Calculated properties

Q: What does PBEsol on HSE06 geometries give for the complex formed by a substitutional strontium impurity at the hafnium site and a substitutional strontium impurity at the hafnium site in ZrHfO$_4$ in Pc (polar orthorhombic phase, Hf and Zr in alternate (001) planes, charge -1, spin 1/2, about C1 symmetry, nucleus: O with 1 O at 2.06 Å, 2 Hf at 2.16 to 2.28 Å and 2 Zr at 2.16 to 2.38 Å, 2.06 Å from the atom with the most spin) (remark: this charge is never the stable one)?
A: The isotropic ¹⁷O hyperfine coupling a is -54.7 MHz, the axial ¹⁷O hyperfine coupling b (A∥ = a + 2b) is -55.5 MHz, the quadrupole coupling eQVzz/h of ¹⁷O is -5.10 MHz and the net spin on the atom (in its Voronoi cell) is 0.350 electrons.

Task: estimate the HSE06 result for the complex formed by a substitutional lanthanum impurity at the hafnium site and lithium in an interstitial position in monoclinic HfO$_2$ in P2$_1$/c (charge +2, spin 1, about C1 symmetry, nucleus: O with 2 Hf at 2.05 to 2.10 Å, 1 O at 2.10 Å and 1 La at 2.35 Å, 3.31 Å from the atom with the most spin).
Answer: isotropic ¹⁷O hyperfine coupling a -28.6 MHz, axial ¹⁷O hyperfine coupling b (A∥ = a + 2b) -39.7 MHz, quadrupole coupling eQVzz/h of ¹⁷O -7.93 MHz, field-gradient asymmetry η 0.32, net spin on the atom (in its Voronoi cell) 0.475 electrons and net s spin on the atom (in its PAW sphere) 0.010 electrons

Q: What does DD-PBE0 on HSE06 geometries give for the complex formed by a substitutional magnesium impurity at the aluminum site and copper in an interstitial position in sapphire (Al$_2$O$_3$) (charge +1, spin 1/2, about C1 symmetry, nucleus: O with 4 Al at 1.90 to 2.08 Å and 1 Cu at 2.09 Å, 2.09 Å from the atom with the most spin)?
A: The isotropic ¹⁷O hyperfine coupling a is 4.16 MHz, the axial ¹⁷O hyperfine coupling b (A∥ = a + 2b) is -0.63 MHz, the quadrupole coupling eQVzz/h of ¹⁷O is 2.11 MHz and the net spin on the atom (in its Voronoi cell) is -0.005 electrons.

Task: estimate the r2SCAN on HSE06 geometries result for the complex formed by a substitutional titanium impurity at the zirconium site and the oxygen self-interstitial in m-ZrO$_2$ (charge +1, spin 1/2, about C1 symmetry, nucleus: O with 3 Zr at 2.06 to 2.14 Å and 1 O at 2.27 Å, 2.27 Å from the atom with the most spin) (remark: in a test radical the isotropic part was over 25% off the all-electron value).
Answer: isotropic ¹⁷O hyperfine coupling a -28.5 MHz and axial ¹⁷O hyperfine coupling b (A∥ = a + 2b) -24.3 MHz

Task: estimate the r2SCAN on HSE06 geometries result for the complex formed by a substitutional nitrogen impurity at the oxygen site and the gallium self-interstitial in monoclinic Ga$_2$O$_3$ (charge +1, spin 1/2, on the O site with 3 Ga at a mean 1.87 Å, about Cs symmetry, nucleus: O with 3 Ga at 1.81 to 1.94 Å, 4.41 Å from the atom with the most spin, mean of 4 alike) (remark: this charge is never the stable one; in a test radical the isotropic part was over 25% off the all-electron value).
Answer: isotropic ¹⁷O hyperfine coupling a -6.29 MHz and axial ¹⁷O hyperfine coupling b (A∥ = a + 2b) -0.39 MHz

Q: What does HSE06 give for S on O's site in α-quartz GeO2 in P3121 (charge +1, spin 1/2, about C1 symmetry, nucleus: O with 2 Ge at 1.74 to 1.75 Å, 2.94 Å from the atom with the most spin) (remark: a lower, rearranged state exists)?
A: The isotropic ¹⁷O hyperfine coupling a is -1.72 MHz, the axial ¹⁷O hyperfine coupling b (A∥ = a + 2b) is -4.01 MHz, the quadrupole coupling eQVzz/h of ¹⁷O is -7.57 MHz, the field-gradient asymmetry η is 0.43, the net spin on the atom (in its Voronoi cell) is 0.021 electrons and the net p spin on the atom (in its PAW sphere) is 0.019 electrons.

Q: What does DD-PBE0 on HSE06 geometries give for S on O's site in MgO in Fm-3m (charge +1, spin 1/2, about D2h symmetry, nucleus: O with 6 Mg at 2.08 to 2.11 Å, 5.93 Å from the atom with the most spin, mean of 2 alike)?
A: The isotropic ¹⁷O hyperfine coupling a is -0.77 MHz, the axial ¹⁷O hyperfine coupling b (A∥ = a + 2b) is -1.40 MHz, the quadrupole coupling eQVzz/h of ¹⁷O is -0.26 MHz and the net spin on the atom (in its Voronoi cell) is 0.007 electrons.

Q: What does DD-PBE0 on HSE06 geometries give for the complex formed by a substitutional aluminum impurity at the silicon site and a missing oxygen atom in ZrSiO$_4$ in I4$_1$/amd (charge +2, spin 1/2, about C1 symmetry, nucleus: O with 1 Si at 1.62 Å and 2 Zr at 2.18 to 2.28 Å, 2.45 Å from the atom with the most spin)?
A: The isotropic ¹⁷O hyperfine coupling a is -4.33 MHz, the axial ¹⁷O hyperfine coupling b (A∥ = a + 2b) is -2.39 MHz and the net spin on the atom (in its Voronoi cell) is 0.011 electrons.

Q: What does PBEsol on HSE06 geometries give for the complex formed by a substitutional boron impurity at the silicon site and a substitutional titanium impurity at the hafnium site in hafnon (HfSiO$_4$) (charge 0, spin 1/2, about Cs symmetry, nucleus: O with 1 Si at 1.62 Å, 1 Hf at 2.09 Å and 1 Ti at 2.26 Å, 2.67 Å from the atom with the most spin, mean of 2 alike) (remark: a lower, rearranged state exists)?
A: The isotropic ¹⁷O hyperfine coupling a is -3.73 MHz, the axial ¹⁷O hyperfine coupling b (A∥ = a + 2b) is -6.29 MHz, the quadrupole coupling eQVzz/h of ¹⁷O is 2.65 MHz and the net spin on the atom (in its Voronoi cell) is 0.037 electrons.

Task: estimate the r2SCAN on HSE06 geometries result for B on Si's site next to S on O's site in α-quartz SiO2 in P3221 (charge 0, spin 1/2, about C1 symmetry, nucleus: O with 1 B at 1.37 Å and 1 Si at 1.60 Å, 2.96 Å from the atom with the most spin) (remark: in a test radical the isotropic part was over 25% off the all-electron value).
Answer: isotropic ¹⁷O hyperfine coupling a -5.31 MHz and axial ¹⁷O hyperfine coupling b (A∥ = a + 2b) -4.69 MHz